Simulation summary

With DFT (r2SCAN), we obtain for an O atom (neighbours Ga at 1.81 Å (which has 4 O), Ga at 1.85 Å (4 O), In at 2.31 Å (3 O); 3.57 Å from the defect) at an O vacancy holding one H (charge -1; as H on metal; the missing O was bonded to 1 In, 1 Ga and 1 Zn; nearest metals In at 1.6 Å, Zn at 1.9 Å, Ga at 2.1 Å, Ga at 3.1 Å and Ga at 3.3 Å) in amorphous indium gallium zinc oxide with an atomic ratio of In:Ga:Zn = 1:2:1 (remark: such values missed their lab check; a learned potential made the glass; it may ionize in a larger cell; metals trap two of the electrons, and in HSE06 such forms are almost never as stable as charge +1; includes a lasting rearrangement of the glass) a ¹⁷O QCC (C_Q) of 4.95 MHz and an asymmetry ηQ of the quadrupole coupling tensor of 0.62.

With DFT (r2SCAN), we obtain for an O atom (bonded to 3 In and 1 Zn; 3.85 Å from the defect) at interstitial H (charge -1; as a hydroxyl; nearest metals In at 2.2 Å, In at 2.5 Å, Zn at 2.5 Å, In at 2.9 Å and Zn at 3.2 Å) in amorphous In-Zn oxide (In:Zn = 2:1) (remark: such values missed their lab check; a learned potential made the glass; it may ionize in a larger cell; metals trap two of the electrons, and in HSE06 such forms are almost never as stable as charge +1) a ¹⁷O QCC (C_Q) of 1.89 MHz and an asymmetry ηQ of the quadrupole coupling tensor of 0.49.

With HSE06 on r2SCAN geometries, we obtain for an O atom (bonded to 3 In at 2.02 to 2.07 Å) in amorphous ternary oxide containing indium and zinc in a mole ratio of 5 to 1 (defect-free, quenched sample 3) (remark: such values missed their lab check; a learned potential made the glass) a ¹⁷O QCC (C_Q) of 4.98 MHz.

With HSE06 on r2SCAN geometries, we obtain for an O atom (of a hydroxyl; neighbours In at 2.12 Å (which has 4 O), In at 2.32 Å (5 O), In at 2.60 Å (6 O); H at 0.973 Å; 0.97 Å from the defect) at interstitial H (charge +1; as a hydroxyl; nearest metals In at 2.5 Å, In at 2.7 Å, In at 2.8 Å, Zn at 2.9 Å and Zn at 3.1 Å) in amorphous indium gallium zinc oxide with an atomic ratio of In:Ga:Zn = 2:1:3 (remark: such values missed their lab check; a learned potential made the glass) a ¹⁷O QCC (C_Q) of -5.80 MHz and an asymmetry ηQ of the quadrupole coupling tensor of 0.85.

Calculations on an O atom (bonded to 3 In; 3.00 Å from the defect) at an O vacancy (charge +2; the missing O was bonded to 3 In and 1 Ga; nearest metals In at 2.4 Å, In at 2.4 Å, Ga at 2.5 Å, In at 2.6 Å and Ga at 3.1 Å) in amorphous ternary oxide containing indium and gallium in a mole ratio of 1 to 1 with LAK on r2SCAN geometries (remark: such values missed their lab check; a learned potential made the glass; includes a lasting rearrangement of the glass) yield a ¹⁷O QCC (C_Q) of 5.04 MHz.

Calculations on an O atom (bonded to 1 In, 1 Ga and 1 Zn; 3.62 Å from the defect) at interstitial H (charge +1; as a hydroxyl; nearest metals Ga at 2.4 Å, Zn at 2.5 Å, In at 2.9 Å, Zn at 3.0 Å and Ga at 3.3 Å) in melt-quenched amorphous InGaZnO4 (quench rate 3 K/ps) with LAK on r2SCAN geometries (remark: such values missed their lab check; a learned potential made the glass) yield a ¹⁷O QCC (C_Q) of 5.51 MHz.

With DFT (r2SCAN), we obtain for an O atom (bonded to 1 In and 2 Ga at 1.84 to 2.19 Å) in amorphous indium gallium zinc oxide with an atomic ratio of In:Ga:Zn = 1:4:1 (defect-free, quenched sample 4) (remark: such values missed their lab check; a learned potential made the glass) a ¹⁷O QCC (C_Q) of 4.80 MHz and an asymmetry ηQ of the quadrupole coupling tensor of 0.26.

With DFT (r2SCAN), we obtain for an O atom (bonded to 2 In and 2 Zn; 2.80 Å from the defect) at an O vacancy holding one H (charge +1; as H on metal; the missing O was bonded to 3 In and 2 Zn; nearest metals Zn at 1.9 Å, In at 2.1 Å, In at 2.5 Å, In at 2.7 Å and Zn at 2.7 Å) in amorphous ternary oxide containing indium and zinc in a mole ratio of 1 to 2 (remark: such values missed their lab check; a learned potential made the glass) a ¹⁷O QCC (C_Q) of -2.17 MHz and an asymmetry ηQ of the quadrupole coupling tensor of 0.62.

With HSE06 on r2SCAN geometries, we obtain for an O atom (bonded to 2 Ga and 1 Zn; 2.01 Å from the defect) at interstitial H (charge -1; as a hydroxyl; nearest metals Ga at 2.5 Å, Ga at 2.8 Å, Ga at 2.8 Å, Ga at 2.8 Å and Zn at 3.2 Å) in amorphous Ga-Zn oxide (Ga:Zn = 5:1) (remark: such values missed their lab check; a learned potential made the glass; metals trap two of the electrons) a ¹⁷O QCC (C_Q) of 3.28 MHz.

Calculations on an O atom (bonded to 3 Ga; 3.68 Å from the defect) at an O vacancy (charge +2; the missing O was bonded to 1 In and 2 Ga; nearest metals Ga at 2.2 Å, Ga at 2.4 Å, Ga at 2.8 Å, Ga at 2.8 Å and In at 2.9 Å) in amorphous ternary oxide containing indium and gallium in a mole ratio of 1 to 5 with HSE06 on r2SCAN geometries (remark: such values missed their lab check; a learned potential made the glass) yield a ¹⁷O QCC (C_Q) of 5.28 MHz.

Calculations on an O atom (bonded to 4 In; 2.79 Å from the defect) at interstitial H (charge -1; as a hydroxyl; nearest metals Ga at 2.4 Å, In at 2.6 Å, In at 2.7 Å, In at 2.8 Å and In at 2.9 Å) in amorphous ternary oxide containing indium and gallium in a mole ratio of 3 to 1 with LAK on r2SCAN geometries (remark: such values missed their lab check; a learned potential made the glass; metals trap two of the electrons, and in HSE06 such forms are almost never as stable as charge +1; includes a lasting rearrangement of the glass) yield a ¹⁷O QCC (C_Q) of -2.11 MHz.

With HSE06 on r2SCAN geometries, we obtain for an O atom (bonded to 1 In and 2 Ga at 1.82 to 2.25 Å) in amorphous indium gallium zinc oxide with an atomic ratio of In:Ga:Zn = 2:3:1 (defect-free, quenched sample 3) (remark: such values missed their lab check; a learned potential made the glass) a ¹⁷O QCC (C_Q) of 5.71 MHz.